Calculated properties

DFT (r2SCAN) predicts that Ge34Te34Se32 glass (remark: a learned potential made the glass) has a static relative permittivity ε_r of 16.432.